Relaxed structures from a DFT study of these cases:
- C on O's site with added H near the interface of amorphous HfO2 on amorphous InGaZn4O7
- C on O's site near the interface of amorphous HfO2 on amorphous InGaZn4O7

They can include metastable forms and reference structures, such as a clean host or a free molecule. Learned potentials proposed many of the starting structures, and made any amorphous part.

A periodic cell (CGa11HHf40In11O156Zn44, charge +2, net moment 1 μB), relaxed in r2SCAN:
264
Lattice="11 0 0 0 11 0 0 0 26.5684" pbc="T T T"
O 4.346 8.554 0.207
O 10.926 7.075 0.546
In 1.446 2.452 0.849
O 2.835 6.431 0.81
O 6.742 8.918 0.935
O 9.694 9.464 0.85
Zn 0.167 10.706 1.028
Zn 7.312 7.055 1.076
O 6.194 5.473 1.336
Zn 5.868 1.764 1.446
O 1.131 4.401 1.443
Zn 2.839 8.345 1.512
In 7.965 10.475 1.568
O 5.138 10.942 1.56
O 1.829 9.928 1.673
O 10.847 1.49 2.011
Zn 4.462 5.933 1.978
Zn 10.155 7.939 2.129
Zn 3.317 0.044 2.215
O 7.773 1.395 2.34
Zn 5.504 9.081 2.512
O 2.559 1.876 2.578
O 5.375 3.212 2.635
O 8.917 4.068 2.607
Ga 9.299 2.303 2.726
Zn 6.946 4.283 2.703
Zn 1.647 5.618 2.739
O 8.444 7.188 2.74
O 4.264 7.669 2.928
O 3.362 5.265 3.608
O 0.182 6.525 3.588
O 7.076 9.884 3.573
Zn 0.943 1.674 3.706
In 3.735 3.117 3.84
O 10.224 9.151 3.92
In 9.142 5.646 4.019
O 4.034 10.511 4.035
Zn 8.186 8.529 4.313
Zn 5.841 0.164 4.381
O 9.984 1.867 4.49
Ga 3.644 6.941 4.644
O 2.223 8.293 4.551
O 7.245 4.769 4.652
Ga 0.424 7.973 4.721
Zn 10.163 10.905 4.749
O 5.087 1.956 5.038
O 1.285 0.146 5.135
O 1.885 3.002 5.163
Ga 2.783 9.944 5.179
Zn 6.36 3.307 5.442
O 8.377 7.123 5.61
Zn 1.132 4.818 5.661
O 10.21 4.888 5.736
O 5.119 7.286 5.705
Zn 9.344 3.139 5.937
O 2.511 6.058 6.123
Zn 6.614 6.073 6.073
O 9.171 10.477 6.338
Ga 1.615 1.569 6.359
O 6.119 10.722 6.374
O 0.198 7.807 6.546
O 7.709 2.351 6.708
Zn 4.907 1.252 6.819
O 5.402 4.462 6.846
Zn 5.385 8.873 6.795
O 3.306 9.343 6.903
Ga 7.743 0.439 6.981
H 10.215 1.026 7.209
O 3.067 1.009 7.267
In 9.497 6.553 7.304
Zn 3.804 5.341 7.446
Zn 2.068 7.69 7.418
Zn 10.357 9.419 7.421
C 0.007 1.71 7.527
O 10.609 2.991 7.536
O 7.678 5.523 7.935
In 6.63 3.67 8.417
O 6.307 8.295 8.405
Ga 2.763 10.491 8.401
O 1.079 9.621 8.494
O 5.286 2.031 8.558
O 10.711 5.698 8.747
O 3.403 6.963 8.729
O 7.672 0.27 8.787
Zn 0.759 4.138 8.826
O 2.71 4.202 8.779
O 9.395 8.374 8.783
Zn 3.418 2.448 9.243
Ga 0.482 1.193 9.503
In 6.803 6.517 9.586
O 4.225 10.207 9.59
Zn 5.764 0.52 9.658
O 2.256 0.823 9.741
Zn 4.614 8.297 9.671
In 7.722 9.373 9.834
O 5.374 4.985 9.999
O 0.405 2.853 10.171
O 10.163 0.191 10.269
In 10.96 9.188 10.308
O 7.441 3.216 10.404
In 3.31 5.606 10.404
Zn 8.269 1.406 10.464
Ga 10.321 6.135 10.478
O 8.476 6.252 10.874
O 0.643 7.327 10.894
O 6.293 8.098 10.933
O 6.941 0.073 11.141
O 4.101 2.232 11.085
Zn 5.619 3.46 11.376
In 3.388 0.087 11.534
O 3.79 7.391 11.53
O 9.075 9.052 11.493
Zn 8.471 4.411 11.641
O 10.465 4.776 11.752
O 1.568 9.969 11.846
Zn 10.763 2.833 11.955
O 2.439 4.793 12.141
Zn 2.077 8.111 12.082
Zn 9.519 10.808 12.248
O 9.118 1.737 12.312
Zn 2.725 2.775 12.4
Zn 8.309 7.55 12.533
Ga 5.211 8.068 12.583
O 4.772 9.866 12.596
O 1.042 1.919 13.05
Zn 6.437 10.869 12.989
Zn 0.636 5.552 13.112
O 5.176 4.076 13.187
O 6.563 7.071 13.402
O 3.707 1.015 13.464
O 8.216 4.189 13.55
O 1.465 7.239 13.676
Zn 1.082 10.978 13.727
O 6.567 1.69 13.818
Zn 3.53 5.048 13.796
Ga 8.286 2.367 13.907
O 9.555 6.774 13.872
O 10.252 10.072 13.871
Zn 6.516 5.154 13.971
Zn 10.781 8.211 14.295
O 7.217 9.606 14.257
O 2.949 3.24 14.426
O 10.957 4.359 14.624
O 4.521 8.207 14.605
Zn 4.088 10.324 14.586
Hf 4.813 2.271 14.703
O 2.198 9.8 14.878
Hf 1.125 2.758 15.048
O 9.35 1.581 15.184
Hf 9.291 5.342 15.328
Hf 2.585 7.776 15.386
Hf 8.775 10.361 15.375
O 3.062 5.811 15.497
Hf 6.534 7.881 15.512
O 7.275 5.939 15.615
O 0.987 0.924 15.666
O 4.776 0.712 16.01
O 5.085 3.816 16.045
O 0.648 7.923 16.1
O 8.475 8.382 16.122
O 8.218 3.801 16.206
O 7.561 0.485 16.542
O 10.286 10.009 16.607
O 1.849 3.368 16.852
Hf 1.339 10.317 16.892
O 5.364 6.578 17.001
O 5.855 9.127 16.962
O 9.816 6.045 17.134
Hf 8.756 2.109 17.215
Hf 3.387 4.694 17.198
O 2.918 8.788 17.16
Hf 6.603 4.721 17.367
Hf 10.121 8.047 17.455
Hf 5.857 0.083 17.662
O 1.973 0.721 18.118
O 10.251 3.524 18.062
Hf 4.479 7.929 18.182
O 10.151 1.032 18.301
O 7.237 2.853 18.303
O 2.994 6.273 18.41
Hf 0.909 2.315 18.532
O 4.897 4.271 18.525
O 0.369 9.376 18.62
O 7.671 5.812 18.741
O 8.77 8.641 18.926
O 7.474 0.256 19.012
O 4.747 9.876 18.959
O 5.092 1.486 19.216
Hf 9.553 5.114 19.192
O 2.312 3.814 19.253
O 0.282 6.832 19.342
Hf 9.342 10.597 19.556
O 5.6 7.404 19.849
Hf 4.179 3.216 20.103
Hf 1.813 5.658 20.155
Hf 7.184 1.96 20.305
Hf 7.64 7.671 20.296
O 8.632 3.606 20.366
Hf 1.042 8.748 20.38
O 0.611 1.984 20.525
O 2.376 10.29 20.546
Hf 4.337 10.945 20.554
O 10.919 4.661 20.752
O 2.68 7.544 20.765
O 8.953 1.086 20.854
O 8.946 6.375 20.952
O 10.848 10.309 21.045
O 5.889 3.388 21.121
O 3.316 1.648 21.18
O 3.577 4.992 21.232
O 8.313 9.483 21.287
O 6.138 0.489 21.44
Hf 9.979 2.709 21.567
Hf 4.664 7.323 21.693
Hf 1.568 0.69 21.826
O 4.671 9.403 21.892
O 10.929 7.943 22.069
O 6.677 7.945 22.177
O 1.377 5.873 22.368
Hf 10.184 5.86 22.488
O 7.847 2.49 22.686
O 5.727 5.841 22.7
Hf 6.539 10 22.722
Hf 9.838 9.82 22.825
O 10.824 1.104 22.944
O 1.726 3.218 22.979
Hf 6.526 4.015 22.984
O 1.647 9.683 22.978
O 10.277 3.891 23.203
Hf 2.954 4.636 23.174
O 3.562 7.21 23.419
Hf 1.541 7.687 23.426
O 8.25 5.43 23.463
O 8.242 10.817 23.578
O 4.609 3.425 23.653
O 2.357 0.954 23.776
O 8.824 8.189 23.767
Hf 7.069 7.029 24.101
O 5.683 0.543 24.25
Hf 0.509 2.412 24.475
O 10.97 6.666 24.496
O 6.015 8.842 24.533
Hf 7.733 1.449 24.656
O 10.766 9.624 24.706
Hf 4.038 1.83 24.866
Zn 9.086 4.073 24.882
O 2.491 5.578 24.95
O 7.141 3.511 24.989
Hf 1.82 10.384 24.963
O 9.519 2.018 25.114
O 5.56 6.088 25.317
O 2.124 8.365 25.28
Hf 3.856 7.102 25.528
O 2.353 2.847 25.602
Hf 9.832 8.055 25.615
O 10.914 4.045 25.712
O 3.624 10.964 25.789
O 8.17 6.966 25.907
O 0.807 0.805 26.058
Hf 5.518 10.127 26.079
O 7.229 0.349 26.334
Zn 5.873 4.345 26.264
Hf 0.994 5.577 26.326
O 5.05 2.564 26.42

A periodic cell (CGa11HHf40In11O156Zn44, charge +2, net moment 1 μB), relaxed in r2SCAN:
264
Lattice="11 0 0 0 11 0 0 0 26.5684" pbc="T T T"
O 4.359 8.502 0.15
O 10.932 7.051 0.528
In 1.551 2.442 0.795
O 2.839 6.411 0.752
O 9.73 9.438 0.888
O 6.739 8.893 0.968
Zn 0.182 10.72 1.033
Zn 7.348 7.054 1.087
O 6.229 5.476 1.3
Zn 5.912 1.705 1.403
O 1.182 4.377 1.394
Zn 2.849 8.333 1.464
O 5.144 10.903 1.529
In 7.987 10.439 1.573
O 1.84 9.906 1.659
Zn 4.511 5.973 1.935
O 10.922 1.495 1.965
Zn 3.34 0.018 2.213
Zn 10.259 7.94 2.154
O 7.813 1.353 2.309
O 2.635 1.85 2.504
O 5.456 3.182 2.539
O 8.955 3.98 2.561
Zn 5.507 9.129 2.582
Ga 9.353 2.215 2.733
Zn 6.993 4.269 2.658
Zn 1.726 5.573 2.713
O 8.533 7.139 2.729
O 4.246 7.712 2.877
O 3.471 5.275 3.509
O 0.245 6.519 3.533
O 7.073 9.886 3.599
Zn 1.006 1.615 3.667
In 3.848 3.115 3.774
In 9.251 5.535 3.926
O 10.261 9.146 4.012
O 4.087 10.572 4.063
Zn 8.235 8.495 4.188
Zn 5.925 0.215 4.482
O 10.05 1.742 4.465
O 7.283 4.921 4.56
Ga 3.692 6.962 4.595
O 2.246 8.332 4.622
Ga 0.447 7.929 4.764
O 2.005 3.048 4.95
O 5.255 2.052 5.024
Zn 10.196 10.831 5.03
Ga 2.791 10.015 5.177
O 1.331 0.245 5.261
Zn 6.573 3.388 5.432
Zn 1.203 4.783 5.571
O 5.155 7.429 5.642
O 10.259 4.771 5.674
O 8.363 7.343 5.745
O 2.63 5.982 5.975
Zn 6.613 6.17 5.992
Zn 9.715 2.877 6.085
Ga 1.688 1.8 6.324
O 0.289 7.498 6.521
O 9.034 10.505 6.525
O 6.159 10.91 6.505
O 5.437 4.505 6.749
Zn 5.281 9.038 6.74
O 7.89 2.494 6.785
Zn 5.008 1.504 6.862
O 3.329 9.491 6.91
Zn 8.279 8.818 7.09
Ga 7.76 0.65 7.203
O 0.285 2.513 7.195
In 9.699 6.258 7.214
Zn 2.096 7.59 7.229
O 3.141 1.377 7.357
Zn 3.789 5.224 7.373
O 7.702 5.606 7.785
O 6.553 8.637 8.181
H 0.229 0.13 8.26
C 1.046 10.382 8.329
In 6.715 3.876 8.373
Ga 2.981 10.79 8.381
O 3.342 6.885 8.541
O 0.711 9.202 8.521
O 5.476 2.19 8.615
O 9.036 7.813 8.631
Zn 0.667 3.596 8.787
O 2.614 4.191 8.784
O 10.699 5.286 8.794
O 7.93 0.426 9.044
Zn 3.608 2.597 9.247
In 7.046 6.847 9.387
O 4.31 10.115 9.511
Zn 4.25 8.197 9.597
O 5.5 5.282 9.895
In 10.009 9.019 9.949
O 2.605 1.038 10.023
Zn 9.143 1.634 10.01
In 6.723 9.903 9.955
O 10.977 2.352 10.122
O 7.723 3.202 10.242
In 3.139 5.617 10.294
Ga 10.273 6.023 10.395
Zn 6.195 1.955 10.469
O 10.413 10.916 10.621
O 0.177 7.555 10.837
O 5.908 8.076 10.771
Ga 0.999 0.83 10.914
O 8.43 6.251 10.898
O 4.398 2.792 11.073
O 3.423 7.515 11.302
O 8.386 9.278 11.344
O 6.08 0.306 11.354
Zn 5.448 4.338 11.532
In 3.898 10.98 11.522
Zn 8.379 4.421 11.646
O 10.458 4.777 11.753
Zn 1.711 8.304 11.841
O 1.861 10.263 11.881
Zn 10.655 2.914 12.015
O 2.455 4.803 12.134
Zn 9.291 10.77 12.284
O 9.065 1.731 12.379
Zn 2.904 2.791 12.363
Zn 8.202 7.612 12.391
Ga 4.932 7.883 12.523
O 1.136 1.818 12.621
Zn 0.744 5.491 13.041
O 4.814 9.67 13.057
Zn 6.423 10.928 13.23
O 3.927 1.149 13.324
O 5.23 4.249 13.402
O 6.546 7.283 13.383
O 1.243 7.316 13.462
O 8.19 4.269 13.574
Zn 1.165 10.936 13.691
O 10.314 10.096 13.804
Zn 3.517 5.225 13.901
O 9.249 6.878 13.937
O 6.636 1.753 14.022
Ga 8.327 2.447 13.961
O 4.024 7.137 13.995
Zn 6.552 5.406 14.067
Zn 10.623 8.188 14.201
O 7.556 9.786 14.266
O 2.929 3.269 14.356
O 10.929 4.359 14.556
Zn 3.965 10.578 14.624
Hf 4.865 2.417 14.735
O 2.281 9.716 14.823
Hf 1.181 2.832 15.119
Hf 2.433 7.616 15.199
O 9.477 1.698 15.251
Hf 9.272 5.37 15.317
Hf 6.976 8.123 15.378
O 1.186 0.908 15.466
Hf 9.079 10.552 15.467
O 2.631 5.684 15.722
O 7.259 6.107 15.745
O 0.534 7.778 15.932
O 4.76 0.772 16.009
O 4.987 3.806 16.167
O 8.136 3.862 16.19
O 8.697 8.543 16.198
O 7.651 0.491 16.591
O 5.856 9.037 16.745
O 10.547 10.049 16.683
Hf 1.541 10.281 16.843
O 1.791 3.316 16.893
O 2.988 8.648 16.935
O 9.774 6.028 17.146
O 5.068 6.291 17.087
Hf 8.735 2.215 17.257
Hf 3.331 4.777 17.376
Hf 6.52 4.758 17.417
Hf 10.338 7.962 17.54
Hf 5.859 0.073 17.623
O 1.95 0.738 18.08
O 10.214 3.534 18.076
Hf 4.433 7.844 18.095
O 10.071 1.03 18.324
O 7.195 2.864 18.326
O 0.822 9.105 18.504
Hf 0.84 2.287 18.566
O 4.887 4.261 18.65
O 2.946 6.353 18.651
O 7.626 5.864 18.763
O 4.7 9.861 18.818
O 8.914 8.624 18.954
O 7.358 0.205 19.056
O 5.067 1.465 19.18
O 2.261 3.839 19.25
Hf 9.518 5.147 19.219
O 0.166 6.702 19.291
Hf 9.209 10.617 19.597
O 5.572 7.445 19.817
Hf 4.132 3.202 20.154
Hf 7.121 1.974 20.326
Hf 1.715 5.607 20.28
Hf 7.628 7.666 20.268
O 8.587 3.602 20.38
Hf 1.064 8.783 20.423
O 0.55 1.959 20.523
Hf 4.334 10.916 20.491
O 2.375 10.296 20.582
O 10.855 4.63 20.789
O 8.882 1.099 20.878
O 8.88 6.357 20.988
O 2.538 7.492 21.043
O 10.787 10.278 20.964
O 3.307 1.605 21.149
O 5.842 3.36 21.162
O 3.47 4.87 21.335
O 8.252 9.491 21.266
O 6.083 0.496 21.445
Hf 9.928 2.721 21.589
Hf 4.669 7.28 21.687
O 4.687 9.371 21.814
Hf 1.552 0.723 21.859
O 10.916 7.851 22.028
O 6.675 7.915 22.162
O 1.31 5.72 22.447
O 5.74 5.811 22.647
Hf 10.091 5.881 22.575
O 7.81 2.481 22.703
Hf 6.543 9.973 22.682
O 1.576 2.963 22.848
Hf 9.892 9.774 22.84
O 1.435 9.642 22.942
O 10.776 1.019 22.97
Hf 6.472 3.989 23.03
O 10.21 3.864 23.241
Hf 2.789 4.39 23.231
Hf 1.601 7.598 23.34
O 3.644 7.298 23.442
O 8.211 5.39 23.522
O 4.553 3.36 23.635
O 8.25 10.766 23.56
O 2.477 0.795 23.717
O 8.88 8.101 23.71
Hf 7.057 7.025 24.098
O 5.684 0.523 24.244
Hf 0.385 2.363 24.509
O 10.976 6.66 24.486
O 6.074 8.849 24.511
Hf 7.707 1.385 24.643
O 10.694 9.67 24.772
Hf 4.051 1.732 24.852
Zn 9.024 4.048 24.941
O 2.46 5.574 24.874
Hf 1.793 10.329 24.936
O 7.095 3.447 25.018
O 9.471 1.98 25.176
O 2.099 8.331 25.218
O 5.563 6.03 25.273
O 2.308 2.876 25.419
Hf 3.859 7.05 25.496
Hf 9.848 8.038 25.619
O 10.873 4.043 25.707
O 3.608 10.909 25.804
O 8.16 6.998 25.896
O 0.842 0.811 26.025
Hf 5.515 10.079 26.094
O 7.222 0.314 26.332
Zn 5.839 4.296 26.298
Hf 0.993 5.565 26.303
O 4.969 2.53 26.422

A periodic cell (CGa11HHf40In11O156Zn44, charge -1), relaxed in r2SCAN:
264
Lattice="11 0 0 0 11 0 0 0 26.5684" pbc="T T T"
O 4.387 8.607 0.107
O 2.954 6.457 0.638
O 10.944 7.119 0.562
In 1.447 2.534 0.837
O 6.757 8.955 0.908
O 9.706 9.492 0.899
Zn 7.343 7.104 1.127
Zn 0.12 10.805 1.067
O 6.176 5.54 1.31
O 1.879 9.981 1.299
Zn 5.902 1.787 1.427
Zn 2.857 8.361 1.426
O 1.274 4.494 1.452
O 5.171 10.978 1.485
In 7.967 10.489 1.619
O 10.848 1.581 2.022
Zn 4.427 6.008 1.964
Zn 3.319 0.06 2.094
Zn 10.16 7.942 2.214
O 7.788 1.434 2.318
O 2.634 1.857 2.428
Zn 5.506 9.134 2.518
O 5.391 3.24 2.561
O 8.898 4.104 2.697
Zn 6.928 4.348 2.69
Ga 9.29 2.334 2.817
O 8.422 7.255 2.776
O 4.2 7.79 2.847
Zn 1.456 5.191 3.196
O 3.45 5.415 3.593
O 0.11 6.523 3.642
O 7.002 9.941 3.56
Zn 0.99 1.832 3.701
In 3.721 3.214 3.712
O 4.014 10.528 3.931
O 10.282 9.204 3.953
In 9.023 5.725 4.118
Zn 5.776 0.244 4.366
O 1.704 3.546 4.375
O 9.967 1.856 4.538
O 7.068 4.873 4.61
Ga 3.595 7.032 4.606
O 2.185 8.359 4.564
Zn 8.205 8.782 4.574
Ga 0.399 7.96 4.779
O 1.39 0.353 5.009
O 5.009 2.066 5.015
Zn 10.221 10.93 4.96
Ga 2.763 10.042 5.129
Zn 6.372 3.348 5.472
O 8.257 7.178 5.677
O 5.053 7.39 5.674
O 10.043 4.964 5.84
Zn 1.072 4.719 5.881
O 8.677 10.256 5.982
Zn 9.61 3.065 6.097
Zn 6.514 6.141 6.072
O 2.419 6.115 6.229
O 5.925 10.85 6.376
Ga 1.156 1.349 6.648
O 0.086 7.881 6.587
O 7.765 2.391 6.713
Zn 5.344 8.976 6.731
Zn 4.644 1.334 6.761
Ga 7.631 0.454 6.901
O 0.564 3.094 6.89
O 5.356 4.508 6.873
O 3.286 9.491 6.863
In 9.463 6.537 7.323
O 2.845 1.132 7.412
Zn 10.192 9.528 7.372
H 9.886 1.04 7.478
Zn 3.708 5.292 7.478
Zn 2.002 7.688 7.53
C 10.768 0.387 7.555
O 7.643 5.492 7.984
O 6.34 8.323 8.329
In 6.597 3.635 8.405
O 5.222 2.03 8.503
Ga 2.692 10.473 8.464
O 7.66 0.247 8.727
Zn 0.656 3.878 8.711
O 10.692 5.562 8.743
O 3.491 6.899 8.834
O 9.378 8.344 8.762
O 1.485 9.107 8.839
O 2.631 4.159 8.892
Zn 3.295 2.35 9.211
Ga 0.221 0.916 9.368
Zn 4.636 8.354 9.432
Zn 5.762 0.549 9.605
In 6.752 6.454 9.596
O 4.22 10.252 9.588
O 2.042 0.767 9.843
O 10.723 2.61 9.846
In 7.7 9.337 9.792
O 5.363 4.896 10.039
In 10.934 8.981 10.282
Zn 8.307 1.33 10.428
O 7.384 3.096 10.401
In 3.309 5.511 10.445
Ga 10.286 5.925 10.471
O 10.124 10.926 10.473
O 6.056 7.996 10.843
O 8.429 6.109 10.89
O 4.072 2.109 11.045
O 0.52 7.15 11.07
O 6.914 10.995 11.096
Zn 5.586 3.349 11.353
O 8.923 8.875 11.504
In 3.328 10.992 11.517
Zn 8.433 4.245 11.63
O 10.425 4.564 11.739
Zn 10.781 2.616 11.772
O 1.597 9.803 11.943
O 2.294 4.606 12.081
O 3.711 6.903 12.086
Zn 2.053 7.955 12.157
O 9.079 1.618 12.322
Zn 9.409 10.628 12.277
Zn 2.74 2.675 12.394
Zn 8.302 7.381 12.536
Ga 5.172 7.957 12.552
O 4.718 9.746 12.582
Zn 6.387 10.788 12.94
O 1.023 1.829 12.993
Zn 0.575 5.447 13.071
O 5.146 4.012 13.162
O 6.541 7.037 13.416
O 3.717 0.942 13.463
O 8.179 4.115 13.566
Zn 3.489 5.123 13.613
Zn 1.053 10.866 13.682
O 6.542 1.618 13.8
O 1.39 7.121 13.776
Ga 8.271 2.284 13.882
O 9.54 6.674 13.887
O 10.211 9.975 13.9
Zn 6.479 5.095 13.967
Zn 10.745 8.123 14.328
O 7.159 9.597 14.294
O 2.949 3.214 14.396
O 10.935 4.277 14.645
Zn 4.079 10.267 14.594
Hf 4.802 2.239 14.679
O 4.515 8.22 14.732
O 2.183 9.735 14.891
Hf 1.133 2.695 14.99
O 9.318 1.535 15.202
Hf 9.273 5.26 15.334
O 3.111 5.763 15.435
Hf 2.579 7.721 15.416
Hf 8.742 10.326 15.385
Hf 6.505 7.85 15.527
O 0.976 0.863 15.619
O 7.255 5.897 15.608
O 4.76 0.694 16.027
O 5.101 3.771 16.041
O 8.464 8.348 16.122
O 8.193 3.76 16.236
O 0.643 7.946 16.157
O 7.53 0.467 16.55
O 10.244 9.999 16.643
O 1.844 3.311 16.817
Hf 1.308 10.274 16.869
O 5.373 6.566 17.019
O 5.873 9.102 17.018
Hf 3.39 4.637 17.119
O 9.81 6.022 17.116
Hf 8.731 2.068 17.234
O 2.898 8.767 17.193
Hf 6.599 4.715 17.376
Hf 10.1 8.024 17.472
Hf 5.839 0.071 17.67
O 1.948 0.684 18.098
O 10.253 3.511 18.063
Hf 4.466 7.921 18.193
O 10.154 1.027 18.304
O 7.238 2.861 18.337
O 2.969 6.222 18.324
Hf 0.909 2.293 18.519
O 4.884 4.265 18.504
O 7.684 5.81 18.741
O 0.341 9.373 18.653
O 8.75 8.657 18.922
O 7.49 0.283 19.013
O 4.717 9.877 18.974
O 5.08 1.484 19.211
O 2.31 3.789 19.23
Hf 9.57 5.106 19.182
O 0.264 6.814 19.305
Hf 9.354 10.597 19.577
O 5.627 7.411 19.833
Hf 4.182 3.219 20.09
Hf 1.831 5.659 20.09
Hf 7.205 1.984 20.325
Hf 7.656 7.676 20.297
O 8.65 3.63 20.378
Hf 1.066 8.768 20.388
O 0.629 1.98 20.52
O 2.741 7.556 20.627
O 2.391 10.298 20.602
Hf 4.351 10.962 20.569
O 10.944 4.658 20.737
O 8.981 1.117 20.848
O 8.975 6.39 20.94
O 5.891 3.411 21.108
O 10.871 10.333 21.062
O 3.333 1.659 21.201
O 3.563 4.983 21.201
O 8.345 9.507 21.289
O 6.16 0.51 21.433
Hf 10.014 2.735 21.568
Hf 4.686 7.36 21.675
Hf 1.577 0.714 21.869
O 4.716 9.429 21.891
O 10.953 7.966 22.061
O 6.71 7.965 22.159
O 1.398 5.917 22.318
Hf 10.206 5.889 22.479
O 5.738 5.869 22.641
O 7.846 2.528 22.663
Hf 6.606 10.022 22.709
O 10.822 1.14 22.95
O 1.712 3.203 22.926
Hf 9.902 9.857 22.872
Hf 6.533 4.054 22.979
O 1.585 9.714 23.048
Hf 2.927 4.633 23.139
O 10.294 3.935 23.202
O 8.272 5.476 23.443
O 3.572 7.307 23.368
Hf 1.539 7.692 23.467
O 4.613 3.461 23.621
O 8.288 10.88 23.556
O 2.339 0.967 23.817
O 8.843 8.253 23.784
Hf 7.11 7.068 24.103
O 5.732 0.586 24.23
Hf 0.528 2.448 24.493
O 10.95 6.714 24.484
O 6.074 8.883 24.495
Hf 7.749 1.49 24.661
O 2.448 5.668 24.833
O 10.748 9.691 24.785
Hf 4.056 1.868 24.856
Zn 9.134 4.13 24.901
O 7.177 3.566 24.974
O 9.537 2.092 25.107
Hf 1.829 10.409 25.075
O 5.597 6.096 25.248
O 2.116 8.374 25.298
Hf 3.909 7.142 25.467
O 2.396 2.917 25.569
O 10.984 4.103 25.731
Hf 9.84 8.097 25.668
O 3.674 0.016 25.76
O 8.179 6.995 25.916
O 0.797 0.9 26.057
Hf 5.572 10.171 26.062
O 7.307 0.367 26.316
Zn 5.908 4.388 26.275
O 5.11 2.591 26.37
Hf 1.083 5.658 26.389
